First-principles data

Q: What does r2SCAN give for an O atom (bonded to 1 In, 1 Ga and 1 Zn; 3.28 Å from the defect) at an O vacancy holding one H (charge +1; as H on metal; the missing O was bonded to 1 In, 1 Ga and 2 Zn; nearest metals Zn at 1.6 Å, In at 2.2 Å, Zn at 2.6 Å, Ga at 3.1 Å and In at 3.4 Å) in melt-quenched amorphous InGaZnO4 (quench rate 270 K/ps) (remark: not checked against measurements; a learned potential made the glass; includes a lasting rearrangement of the glass; without the cell's charged background, about 0.2 eV higher per unit of positive charge; with the core hole its sign may differ)?
A: The O 1s XPS binding energy shift (initial-state approximation) referenced to the mean of all O sites in the defect-free film is 0.50 eV and the O 1s binding energy shift in the initial-state approximation, relative to the same atom without the defect is 0.14 eV.

Task: estimate the ωB97X-D3(BJ) result for the gas-phase protolysis RuCp2 + HCl → RuCpCl + CpH.
Answer: entropy of activation at 298 K with respect to the free reactants (singlet channel, 1 bar standard state) -123.1 J/(mol K) and change in zero-point energy on going from the free reactants to the singlet transition state 6.8 kJ mol⁻¹

Task: estimate the r2SCAN result for the Si adatom on Si/Zr-terminated C49 ZrSi2(001) (ideal cut) (remark: not checked against measurements; a lower path may exist; uses lower magnetic states in which it wasn't relaxed; this ideal face wouldn't be stable in equilibrium).
Answer: Vineyard attempt frequency across [100] 44 THz and magnitude of the imaginary mode frequency at the saddle point for the hop across [100] 2.8 THz

Q: What does ωB97M(2)//PBE0-D3(BJ) give for the gas-phase reaction BiMe2 → BiMe + Me (remark: not checked against measurements)?
A: The bond strength as the dissociation enthalpy at T = 298 K is 170.6 kJ mol⁻¹.

Task: estimate the harmonic transition-state theory on rev-vdW-DF2 result for H loss from CH2OH* to give HCHO* and H* on Si-terminated C49-TiSi2(021) (a axis shortest, b axis longest) (remark: this method missed its lab check on barriers; the surface itself rearranges).
Answer: log10 of the reverse rate constant in s⁻¹ at 300 °C, per site at unit coverages 3.9

Q: What does ωB97M-V//ωB97X-D3(BJ) give for the gas-phase silylation reaction TaCl5 + SiH2Cl2 → Ta(SiHCl2)Cl4 + HCl?
A: The Eckart tunneling correction factor for the highest transition state at 100 °C is 1.1, the Eckart tunneling correction factor for the highest transition state at 200 °C is 1.1, the Eckart tunneling correction factor for the highest transition state at 300 °C is 1 and the Eckart tunneling correction factor for the highest transition state at 400 °C is 1.

Task: estimate the scalar-relativistic r2SCAN result for an isolated Ca⁰–Cr⁰ atom pair (for the lowest state found, signed by the polarity of the chromium end).
Answer: dipole at 1.1 Å internuclear separation 0.90 D, dipole at 1.2 Å internuclear separation 0.35 D, dipole at 1.3 Å internuclear separation -0.30 D, dipole at 1.4 Å internuclear separation -0.99 D, dipole at 1.5 Å internuclear separation -1.68 D and dipole at 1.6 Å internuclear separation -4.26 D

Q: What does ωB97M-V/C-PCM//B3LYP-D4 give for the aqueous cleavage of the Si-O bond of SiH(OSiH3)2-OSiH3 (a cluster model of hydrogen silsesquioxane) by acid hydrolysis with H3O⁺ (3 further explicit waters, etchant at 1 mol/L, associative path) (remark: this method missed its lab check; the change with temperature is unreliable; probably too high, as the hydronium must stay beside the bond)?
A: The log10 k (Eyring, per bond, k in s⁻¹, 80 °C, 1 M etchant) is -2.3 and the log10 k (Eyring, per bond, k in s⁻¹, 160 °C, 1 M etchant) is -1.4.

Q: What does ωB97X-D3(BJ) give for the association complex formed by CuI and SiH2Cl2 in the gas phase before they exchange ligands to yield CuCl and SiH2ClI (singlet state)?
A: The relative entropy at 298 K and 1 bar (vs. separated reactants) is -136.2 J/(mol K) and the sum of Hirshfeld charges on the atoms of the first reactant is -0.15 e.

Task: estimate the r2SCAN+rVV10 result for a free-standing (-111) film of 6 cation layers cut from monoclinic (P21/c) ZrO2 (bare, doped with 1 Ge for Zr per 44 Å² cell, dopants in the outermost cation layer) (remark: not checked against measurements; the k-mesh can miss a band edge).
Answer: ionisation potential of the dopant-side surface 6.72 eV, IE (face away from the dopants) 6.86 eV, surface electron affinity on the side of the slab closer to the dopants 2.83 eV, EA (far face) 2.96 eV and calculated energy gap (counting any surface states) 3.89 eV

Q: What does ωB97M-V//r2SCAN+rVV10 give for EtOH adsorbed on fluorinated monoclinic HfO2(001), with 7.6 bridging F per nm² (intact molecule, surface coverage 0.95 nm^-2) (remark: not checked against measurements; one of several forms of this termination; the surface is metastable, as it has a lower form)?
A: The energy of adsorption, negative when adsorption is favorable is -1.61 eV.

Task: estimate the r2SCAN-D4//ωB97X-D3(BJ) result for the gas-phase ion-pair formation e⁻ + Fe(acac) → Fe⁺ + acac⁻ + e⁻ (acac: acetylacetonato) (remark: not checked against measurements; a ground state's spin is unsure).
Answer: 0 K thermochemical limit for the reaction 8.83 eV

Q: What does HSE06 give for a V_O + NH complex near the a-HfO2/a-InGaZn4O7 interface (0.6 Å into the a-InGaZn4O7 from interface 1) (remark: one site in one model; the passivant doesn't stay bonded at the defect; includes a wider rearrangement of the stack; this method missed its lab check)?
A: The ε(+4/0) − E_VBM, a-InGaZn4O7 is 1.45 eV.

Q: What does ωB97M-V//ωB97X-D3(BJ) give for gaseous Fe(CO)3 (name: tricarbonyliron)?
A: The Fe 3d contribution to the hole orbital after ionisation without geometry relaxation is 84 %, the C 2p contribution to the hole orbital after ionisation without geometry relaxation is 8 %, the O 2p contribution to the hole orbital after ionisation without geometry relaxation is 7 % and the r_rms of the orbital vacated on vertical ionisation is 1.2 Å.

Task: estimate the one-shot HSE06 on r2SCAN+rVV10 orbitals and geometries result for a free-standing ZrO2 slab (parent phase: tetragonal P42/nmc, orientation: (001), cation layers: 8) (Miller indices referred to a 3.6 × 3.6 × 5.2 Å cell, 2 H2O adsorbed per 26 Å² surface cell on each side) (remark: not checked against measurements; it may have no barrier to the lower form; sensitive to the arrangement of H; only metastable; the k-mesh can miss a band edge).
Answer: EA (bulk band edge, mean of both faces) 1.77 eV

Task: estimate the harmonic transition-state theory on rev-vdW-DF2 result for the surface reaction CH3C(C)CHC(C)CH2_ads → CH3C(C)CHC(C)CH_ads + H_ads on single-crystal Ru(0001) (remark: this method missed its lab check on barriers).
Answer: log10 of the forward rate constant in s⁻¹ at 200 °C 6.8, log10 of the forward rate constant in s⁻¹ at 300 °C 7.9, log10 of the forward rate constant in s⁻¹ at 400 °C 8.7 and log10 of the reverse rate constant in s⁻¹ at 300 °C, per site at unit coverages 8.6

Q: What does RPBE//r2SCAN+rVV10 give for the reaction O-H* + O-AlEt2* → (O)2AlEt* + C2H6 (later ligand exchange; following O-H* + AlEt3 → O-AlEt2* + C2H6; the grafted Al is bonded to one O and one OH of the surface) on amorphous SiO2 with 4.1×10¹⁴ OH/cm² (cell cross-section 1.45 nm² parallel to the surface) (remark: r2SCAN+rVV10 missed its lab check on barriers; a higher saddle may lie on the way; one patch of a glass that a learned potential made)?
A: The activation energy barrier (E_a) is 0.62 eV and the ΔE‡_rev (adsorbed products) is 1.66 eV.

Q: What does r2SCAN+rVV10 give for an N atom (in C6H18HfN3; bonded to 2 C and Hf) of the adsorbed product of the step Hf(NMe2)4 → Hf(NMe2)3* + NMe2* on bare TiO2 anatase (101) surface (adsorption density 0.86 nm⁻²) (remark: the product may have lower forms)?
A: The bonded N–C distance is 1.45 Å, the bonded N–Hf distance is 2.04 Å and the Δz above the uppermost heavy atom of the adsorbate-free surface is 3.2 Å.

Q: What does RPBE give for molybdenum at the Σ7 (321)[-111] symmetric tilt grain boundary in fcc rhodium (A = 0.81 nm² per solute) (remark: only its sign in r2SCAN was checked against measurements)?
A: The change in Griffith work of interfacial separation per solute atom (Rice-Wang, negative if embrittling), solute at the energetically preferred site on either fracture surface is -0.23 eV.

Task: estimate the rev-vdW-DF2 result for AlBrCl adsorbed on Al-terminated Al3Ti(110) (remark: this method missed its lab check).
Answer: formation energy relative to Al(s), HBr(g), HCl(g) and H2(g) -3.52 eV

Q: What does ωB97M-V//ωB97X-D3(BJ) give for the gas-phase dissociative ionization e⁻ + Co(CO)2(NO) → Co(CO)2⁺ + NO + 2 e⁻ (remark: not checked against measurements; unsure, as CCSD(T) disagrees; spin-contaminated)?
A: The 0 K thermochemical limit for the reaction is 8.16 eV.

Task: estimate the ωB97M-V//r2SCAN+rVV10 result for the reaction CH3(g) + H* → CH4(g) (abstraction by a radical) at a surface Al atom on H-terminated AlN(0001) (θ_H = 0.75 ML, cell area 1.00 nm²) (remark: not checked against measurements).
Answer: precursor-state adsorption energy before reaction (negative = bound) -1.06 eV, reaction energy after desorption of the gaseous product, relative to the separated reactants -0.85 eV, E(adsorbed products) − E(separated reactants), before desorption -1.45 eV and desorption energy of the gaseous product 0.60 eV

Task: estimate the r2SCAN result for an In atom (bonded to 5 O; 2.72 Å from the defect) at interstitial H (charge -1; as a hydroxyl; nearest metals In at 2.4 Å, In at 2.7 Å, In at 2.7 Å, In at 2.7 Å and In at 2.8 Å) in amorphous In-Zn oxide (In:Zn = 5:1) (remark: not checked against measurements; a learned potential made the glass; it may ionize in a larger cell; metals trap two of the electrons, and in HSE06 such forms are almost never as stable as charge +1; without the cell's charged background, about 0.2 eV higher per unit of positive charge; with the core hole its sign may differ).
Answer: In 1s XPS binding energy shift (initial-state approximation) referenced to the mean of all In sites in the defect-free film -0.19 eV and In 1s binding energy shift in the initial-state approximation, relative to the same atom without the defect -0.30 eV

Task: estimate the r2SCAN + T-matrix and Boltzmann transport result for the Mg interstitial (Mg_i) in GaAs (gallium arsenide) (charge state +2, free-carrier scattering neglected, defect concentration 1 × 10²⁰ cm⁻³) (remark: this method missed its lab check on dopants that give free carriers; the defect's scattering is probably a little low).
Answer: κ_L (300 K, massless defect, IFC perturbation only) 30.6 W/m·K

Task: estimate the ωB97M-V//ωB97X-D3(BJ) result for the gas-phase dissociative ionization e⁻ + SiH2(NHtBu)2 → SiH(NHtBu)2⁺ + H + 2 e⁻ (remark: not checked against measurements).
Answer: 0 K thermochemical limit for the reaction 9.12 eV

Q: What does r2SCAN give for an O atom (bonded to 2 In, 1 Ga and 1 Zn; 2.85 Å from the defect) at interstitial H (charge -1; as H on metal; nearest metals Zn at 1.7 Å, In at 2.0 Å, In at 2.6 Å, Zn at 3.0 Å and Ga at 3.1 Å) in In-Ga-Zn oxide (amorphous, 5:1:6 metal atomic ratio) (remark: such values missed their lab check; a learned potential made the glass; usually not the lowest form at this charge)?
A: The electric quadrupole coupling constant C_Q of the O-17 nucleus is -2.72 MHz and the EFG asymmetry parameter η is 0.56.

Q: What does PBE0-D3(BJ)//ωB97X-D3(BJ) give for the CH3 + O⁻ channel of DEA to gaseous OCH3 (parent molecule: methoxy radical) (remark: not checked against measurements)?
A: The 0 K thermochemical limit for the reaction is 2.56 eV.

Q: What does r2SCAN on r2SCAN+rVV10 geometries give for an m-HfO2 (-111) slab in vacuum (P21/c, 6 cation layers) (no surface passivation, Sc incorporated on Hf sites of the uppermost cation layer, 2 per 44 Å² cell along with 1 oxygen vacancy) (remark: not checked against measurements)?
A: The solution energy (taking up bixbyite Sc2O3 and giving off monoclinic HfO2) is 0.044 eV per Sc and the ΔE_vac(doped) − ΔE_vac(undoped) with ΔE_vac taken as dopant-side face minus far face is -0.84 eV.

Task: estimate the ωB97M-V//ωB97X-D3(BJ) result for the gas-phase dissociation SeMe → Se + CH3 (remark: not checked against measurements).
Answer: bond cleavage energy at 0 K 2.70 eV

Q: What does r2SCAN+rVV10 with spin–orbit coupling give for Y substituting for S in free-standing monolayer 2H-MoS2 (remark: such values missed their lab check)?
A: The (0/+1) defect level above the top of the valence band is 0.40 eV, the (0/+1) defect level below the bottom of the conduction band is 1.33 eV, the defect level ε(+1/0) with respect to the vacuum level is -5.73 eV, the (-1/0) defect level above the top of the valence band is 1.46 eV, the (-1/0) defect level below the bottom of the conduction band is 0.27 eV and the defect level ε(0/-1) with respect to the vacuum level is -4.67 eV.

Task: estimate the PBE0-D3(BJ) result for the gas-phase reaction RuH2(PF3)4 → Ru(PF3)4 + H2 (remark: not checked against measurements).
Answer: ΔH_298K for the reaction 156.1 kJ mol⁻¹ and reaction entropy at 298 K and 1 bar 113 J/(mol K)

Task: estimate the r2SCAN result for tin interstitial in amorphous Al2O3 (most stable site in each amorphous cell, cell-averaged) (remark: not checked against measurements; a learned potential made the glass).
Answer: (+2/+4) defect level above the top of the valence band 0.70 eV and (0/+2) defect level above the top of the valence band 3.16 eV